DFT results

- CaAu2GaAl [P4/nmm]: PBEsol C$_{33}$ 127.3 GPa, C$_{44}$ 24.69 GPa, VRH Poisson's ratio 0.390, longitudinal acoustic velocity (polycrystalline average) 3.623 km s⁻¹, v$_t$ (polycrystal) 1.540 km s⁻¹, Debye temperature (elastic) 191.5 K
- rhombohedral BeZn$_3$Te$_3$S [R3m, no. 160]: SCAN+rVV10 (remark: doubtful: the cell isn't fully relaxed) harmonic mean of the directional hole effective masses 0.329 m_0, ΔH$_{mix}$ relative to BeZn$_3$Te$_4$ (P-43m) and BeZn$_3$S$_4$ (P-43m) 51.06 meV/atom
- SrIr2Ge2 [I4/mmm], (100) surface, 8.4 Å film: rVV10 (remark: doubtful: it includes the strain energy of another functional's geometry) surface energy 1.4 J m-2
- tetragonal ZrCoSi [P4/nmm, no. 129]: MACE-MPA-0 (machine-learned potential) cell volume per atom 15 Å³/atom
- triclinic Hg$_2$Zn$_5$S$_6$Se [P1, no. 1], neutral V$_{\mathrm{Hg}}$ (next to 2 S and 2 Se), relative to the pure elements, supercell of 28 atoms: r2SCAN+SOC (remark: doubtful: it includes the strain energy of another functional's geometry) defect formation energy 2.2 eV
- tetragonal LiAgCl$_2$ [P-4m2, no. 115]: HSE06 length of lattice vector a 4.053 Å, length of lattice vector c 5.832 Å
- tetragonal SrZn$_3$Ga [I4mm, no. 107], Ge$_{\mathrm{Ga}}$, 1 of 5 replaced: r2SCAN length of lattice vector a 4.329 Å, length of lattice vector c 10.67 Å, average bond length at the dopant site (5 nearest neighbors) 2.573 Å, relative change in mean atomic volume -0.318 %
- hexagonal HfNb$_2$N$_3$ [P-6m2, no. 187], C$_{\mathrm{N}}$ (site 1 of 3), 1 of 24 replaced: PBEsol substitution energy 1.5 eV
- Sc4RuAg [P4/mmm], neutral Sc vacancy (next to 4 Ag and 9 Sc), 24-atom cell: PBEsol near-Fermi-level density of states (DOS, window half-width ≈ 0.4 eV) 1.038 states/eV per atom
- trigonal SnTe$_2$ [P-3m1, no. 164]: PET-OMat-S (machine-learned potential) (remark: doubtful: it relaxed to a cell whose proportions differ from the given one's by over 8%) formation energy -0.1 eV per atom
- Sr2IrO3 [Immm]: BEEF-vdW near-Fermi-level density of states (DOS, window half-width ≈ 0.2 eV) 0.272 states/eV per atom
- orthorhombic Hg$_5$Se$_3$Te$_2$ [Imm2, no. 44], (010) facet, film 11.1 angstroms in thickness: r2SCAN E$_{vac}$ − E$_{CBM}$ 4.8 eV
- hexagonal GdPdSb [P6$_3$mc, no. 186], (10-10) facet, film 3.9 angstroms in thickness: r2SCAN work function Φ 4.6 eV
- tetragonal CsCo$_2$S$_2$ [I4/mmm, no. 139]: r2SCAN-L net spin moment 0.4 Bohr magnetons per atom
- tetragonal In$_2$SnS [I-42d, no. 122], Ge$_{\mathrm{Sn}}$, 1 of 8 replaced: r2SCAN length of lattice vector a 6.208 Å, length of lattice vector c 12.72 Å, average bond length at the dopant site (4 nearest neighbors) 2.638 Å, relative change in mean atomic volume -1.400 %
- enargite-type Cu$_3$PS$_4$, Si$_{\mathrm{S}}$ (site 2 of 3), 1 of 16 replaced: HISS theoretical largest energy gap near the Fermi level 0.737 eV, theoretical occupied-unoccupied gap 0.726 eV